DFT results

gaseous NbCl4(NCO)⁻, doublet, anion of: tetrachloro(isocyanato)niobium by ωB97X-D3(BJ) => largest Cl-Nb-N angle 124 degrees
Al_i in amorphous Ir45Ta55, initially placed in the largest voids and relaxed, averaged over sites by r2SCAN (remark: a learned potential made the glass) => Bader charge of Al (at rest) 1.64 e, Bader volume of Al (at rest) 7.0 Å³, magnetic moment of Al (at rest) 0.0 μB, distance from Al to its nearest atom (at rest) 2.46 Å
the fcc Cu(111) / fluorite PtAl2(110) junction, listed from the bottom up, matched at 14:3 surface cells, strained by up to 2.4%, each crystal's close-packed rows turned from the last one's by 4° by r2SCAN (remark: this method missed its lab check; an idealized interface) => work of adhesion (between the lower Cu and the upper PtAl2) 2.57 J/m²
(101) surface of α-cristobalite SiO2 with a single-silanol density of 4.9 nm⁻², C atom (bonded to 3 H and Al) of intact adsorbed AlMe, at a coverage of 0.61/nm² by HSE06 ΔSCF on r²SCAN+rVV10 geometries (remark: its lab check passed, but had no case like this) => core-level C 1s binding energy (from the vacuum level of the adsorbate-free surface, calibrated to one measured line) 288.37 eV